First-principles data

Task: estimate the rVV10 result for the Ta-W-Co-Al compound TaWCo3Al3 (#25) (remark: doubtful).
Answer: V/N 13.8 A^3/atom

Task: estimate the r2SCAN meta-GGA result for RbCdSbCl6 (#149) ((0001) biaxial strain, ε = +2.4%).
Answer: V/N 33.0 A^3/atom

Q: What does MACE-MPA-0 (machine-learned potential) give for ordered Cs1.5Na1.5P (#156)?
A: The K_0 is 12 GPa.

Q: What does SevenNet-l3i5 (machine-learned potential) give for CsPdO6Cl (#149) (remark: without LO-TO splitting)?
A: The highest-frequency Γ mode without LO–TO splitting is 620 cm^-1.

Q: What does r2SCAN meta-GGA give for the Mg-In compound MgIn7 (#225)?
A: The V/N is 25.3 A^3/atom.

Task: estimate the DFT (PBEsol) result for the Y-Zr-Co-Zn compound YZr2Co4Zn (#166).
Answer: DOS near E_F (about ±0.2 eV) 0.670 states/eV per atom, spin polarization ratio near the Fermi energy 29.81 % and largest atomic spin magnetic moment 0.441 μB

Task: estimate the GW (G0W0@PBE) result for Ga2O3 (Pbca).
Answer: calculated direct band gap 4.339 eV
When Ga2O3 (β, C2/m) is measured, the smallest direct gap is 4.9 eV (ARPES).

Q: What does DFT (PBEsol) give for Mo2AlC MAX phase?
A: The formation energy per atom is -0.22 eV per atom.

Task: estimate the SevenNet-l3i5 (machine-learned potential) result for Heusler MnPd2In ((001) biaxial strain, ε = +2%).
Answer: V/N 16.5 A^3/atom

Task: estimate the HSE06 hybrid DFT result for the Co-In-Ag-Ru compound Co2InAg3Ru4 (#38) (constrained to the Co2InAg3Cu4 lattice).
Answer: DOS near E_F (about ±0.2 eV) 0.387 states/eV per atom, spin polarization ratio near the Fermi energy -23.00 % and largest atomic spin magnetic moment 2.336 μB

Task: estimate the SCAN+rVV10 result for Ca2Fe2N3 (calcium iron nitride) (#12).
Answer: calculated band-gap energy 0.00 eV

Task: estimate the r2SCAN meta-GGA result for the Au-Ag-Bi compound Au2Ag6Bi (#71) (P = 6 GPa) (remark: doubtful: the k-mesh, or the interpolation on it, may be too coarse).
Answer: a 3.038 Å, unit-cell edge length b 8.769 Å, c-axis length 12.04 Å and d_max from Bi to its first coordination shell 3.038 Å